{"compound": "Nb2Mo3N5", "space_group": "P-6m2", "system": "on the lattice of W2Mo3N5", "method": "HSE06 hybrid DFT", "calculated bandgap energy [eV]": 0.0}
{"compound": "TiRh2Ge2", "space_group": "I4/mmm", "method": "DFT (PBEsol)", "formation energy from the elements [eV per atom]": -0.5}
{"compound": "CuLi4KO2Se", "space_group": "P4/mmm, no. 123", "method": "RS-DDH", "calculated bandgap energy [eV]": 3.5}
{"compound": "HfSb2", "space_group": "I4/mcm, no. 140", "method": "DFT (PBEsol)", "bulk modulus B [GPa]": 100}
{"compound": "Cs2HgSiSe4", "space_group": "I-4", "method": "r2SCAN meta-GGA", "remark": "without LO-TO splitting", "highest phonon wavenumber at q = 0 (without LO–TO splitting) [cm-1]": 396}
{"compound": "SnHg2SiAs4", "space_group": "I-4, no. 82", "method": "HSE06 hybrid DFT", "cell volume per atom [Å3/atom]": 26}
{"compound": "Ba2AuAs", "space_group": "R3m", "method": "DFT (PBEsol)", "remark": "doubtful", "directionally averaged hole effective mass (harmonic mean) [m₀]": 1.470}
{"compound": "Ta2MgBa3O9", "space_group": "P-3m1, no. 164", "method": "evGW0@r2SCAN", "calculated minimum direct band gap [eV]": 5.603}
{"compound": "VW", "space_group": "Cmmm", "system": "on the lattice of TaW", "method": "DFT-LDA", "mean density of states in a window of roughly ±0.2 eV centred on E_F [states/eV per atom]": 1.127, "mean Fermi velocity ⟨v_F⟩ [10⁵ m/s]": 4.173, "direction-averaged Drude plasma frequency [eV]": 6.469, "direction-averaged ρλ [10⁻¹⁶ Ω m²]": 6.474}
{"compound": "CuMgP", "space_group": "P4/nmm, no. 129", "method": "r2SCAN meta-GGA", "cell volume per atom [Å3/atom]": 15}
{"compound": "CdSbP", "space_group": "P3m1", "method": "optB88-vdW", "remark": "without LO-TO splitting", "highest phonon wavenumber at q = 0 (without LO–TO splitting) [cm-1]": 219}
{"compound": "VGaO4", "space_group": "F-43m, no. 216", "method": "PBEsol+U", "frequency of the lowest Γ-point optical mode (negative values denote imaginary frequencies) [cm-1]": -79.25}
{"compound": "BaSr4Ca", "space_group": "P4/mmm", "method": "HSE06 hybrid DFT", "frequency of the lowest Γ-point optical mode (negative values denote imaginary frequencies) [cm-1]": 45.42}
{"compound": "In2AlGa3As4Sb2", "space_group": "Cm", "method": "MACE-MPA-0 (machine-learned potential)", "polycrystalline longitudinal elastic wave velocity v_l [km s⁻¹]": 3.983, "transverse sound velocity v_t of the polycrystalline aggregate [km s⁻¹]": 2.133, "elastic-constant Debye temperature T_D [K]": 234.1}
{"compound": "MoTiSi", "space_group": "P4/nmm, no. 129", "method": "r2SCAN meta-GGA", "mean density of states in a window of roughly ±0.2 eV centred on E_F [states/eV per atom]": 0.623}
{"compound": "Zn5MgS4Se2", "space_group": "P3m1, no. 156", "system": "+1% biaxial strain in the (0001) plane", "method": "r2SCAN meta-GGA", "static dielectric constant": 9}